First-principles data

LiV3O8 (space group P21/m), Ge substituting for V (5-fold site), 1 in 12 | LDA (remark: doubtful: differences from other cells or methods may come from unequal k-meshes, smearings or other settings) | largest spin moment on one atom: 0.434 μB
Ga6P3As2Sb (space group Pmm2), neutral Vac_Ga (site 3 of 6), 24-atom cell | r²SCAN (remark: doubtful: the moment doesn't fit the electron count, so bands are partly filled on this k-mesh) | net spin moment of the cell: 1.59 μB | largest spin moment on one atom: 0.190 μB
K4Na2AsBi (space group P-6m2), Se_Bi, 1 in 4 | HSE06 | computed widest gap near the Fermi level: 0.308 eV | computed gap between filled and empty levels: 0.000 eV
fluorite-type platinum dialuminide | optB88-vdW | density of states within about 0.4 eV of the Fermi level: 0.382 states/eV per atom
LiCrSe2 (space group R-3m), (11-20) surface, 7.3 Å film | r²SCAN | ionization potential: 5.00 eV
SrAgCu2 (space group R3m), (11-20) surface, 6.4 Å film | r²SCAN | surface energy: 0.91 J/m²
Al6Ge5 (space group R-3c), As_Ge (6-fold site), 1 in 30 | PBEsol+D3(BJ) (remark: doubtful: it includes the strain energy of another functional's geometry) | substitution energy: 0.09 eV
Au4GeBi2 (space group P2_1/m) | PBEsol | density of states within about 0.4 eV of the Fermi level: 0.400 states/eV per atom
Rh2CoNi5Ag4 (space group P1) | PBEsol | density of states within about 0.4 eV of the Fermi level: 1.260 states/eV per atom | spin polarisation near the Fermi level: -46.53 % | largest spin moment on one atom: 1.900 μB
BaSrMg2Si2 (space group P4mm), neutral Sr-on-Mg antisite, 24-atom cell, from the pure elements | LDA (remark: doubtful: it includes the strain energy of another functional's geometry) | formation energy: 0.51 eV
KMg2Cd2As3 (space group R-3m), (11-20) surface, 6.6 Å film | HISS | computed band gap: 1.52 eV
Zr2PdSi2 (space group Immm) | SevenNet-0 (machine-learned potential) | volume: 17.2 Å³ per atom
SnGe7Se7Te (space group Pmm2), neutral Se_i, 32-atom cell | revTPSS | computed gap between filled and empty levels: 0.047 eV
Mg3Y3IrAgCu (space group P3), neutral C_i, 27-atom cell, from the pure elements | r²SCAN | formation energy: 0.38 eV
Nb3VRu4 (space group P4/mmm), neutral Va_Nb (14-fold site), 32-atom cell, from the pure elements | r²SCAN | formation energy: 1.93 eV
RhAuGa3 (space group C2/m) | HSE06 (remark: doubtful: it includes the strain energy of another functional's geometry) | formation energy: -0.43 eV per atom
NbSe2 (niobium diselenide) (space group P6_3/mmc), Ge_Se (site 2 of 2), 1 in 32 | HSE06+D3(BJ) (remark: doubtful: it includes the strain energy of another functional's geometry) | substitution energy: 2.42 eV
Zr5Se4 (space group I4/m) | r²SCAN | lattice constant a: 10.45 Å | lattice constant c: 3.662 Å | density: 6.407 g/cm³ | mean distance to the nearest neighbour: 2.775 Å | shortest distance between two atoms: 2.762 Å
Ni2PtF8 (space group C2/m) | r2SCAN+rVV10 (remark: not the ground state) | largest spin moment on one atom: 1.740 μB
Mg3Ge2 (space group P4_32_12), (100) surface, 10.6 Å film | TM | work function: 3.80 eV
Pd2GeO6, N_O (next to 2 Ge and 1 Pd) in a sheet, 1 in 30 | r²SCAN | substitution energy: 3.93 eV
ScTe (space group P4/nmm), neutral Te vacancy, 32-atom cell, Sc-rich | r²SCAN | formation energy: 0.90 eV
PdSnS (space group P213), (001) surface, 12.2 Å film | HSE06 | ionization potential: 5.25 eV
MnFe2Co (space group Pmm2), (110) surface, 10.2 Å film | HSE06 | density of states within about 0.2 eV of the Fermi level: 0.258 states/eV per atom | largest spin moment on one atom: 4.111 μB